Computed values

PBEsol on r2SCAN geometries run on Re (space group P63/mmc), K migration by the vacancy mechanism, on Re's site, paired with a vacancy of Re (remark: the same calculation in r2SCAN missed its lab check on differences between solutes; may not be converged with the cell's size) finished: activation energy of diffusion with equilibrium vacancies = 4.08 eV, activation energy of diffusion at a fixed vacancy concentration = 0.59 eV
LAK on r2SCAN geometries run on non-crystalline In–Ga–Zn oxide with [In]:[Ga]:[Zn] = 10:1:1, O atom (bonded to 4 In; 3.76 Å from the defect) at interstitial H (charge -1; as a hydroxyl; nearest metals In at 2.5 Å, In at 2.7 Å, In at 2.8 Å, Ga at 2.8 Å and Ga at 2.9 Å) (remark: such values missed their lab check; a learned potential made the glass; it may ionize in a larger cell; metals trap two of the electrons, and in HSE06 such forms are almost never as stable as charge +1) finished: quadrupole coupling C_Q of ¹⁷O = -1.16 MHz
LAK on r2SCAN geometries run on non-crystalline In–Ga–Zn oxide with [In]:[Ga]:[Zn] = 4:1:1, O atom (bonded to 2 In and 1 Ga; 3.32 Å from the defect) at an O vacancy (charge 0; the missing O was bonded to 4 In; nearest metals In at 1.6 Å, In at 1.9 Å, In at 2.0 Å, In at 2.7 Å and In at 3.6 Å) (remark: such values missed their lab check; a learned potential made the glass) finished: quadrupole coupling C_Q of ¹⁷O = 4.75 MHz
DFT-HSE06 run on orthorhombic Si2N2O (space group Cmc2_1, #36), C(N)-N(O) associate, charge -1, spin 1/2, about C1 symmetry, nucleus: Si with 4 N at 1.62 to 1.77 Å, 4.38 Å from the atom with the most spin (remark: the isotropic part lacks core polarization) finished: isotropic ²⁹Si hyperfine coupling a = -25.2 MHz, axial ²⁹Si hyperfine coupling b (A∥ = a + 2b) = -2.48 MHz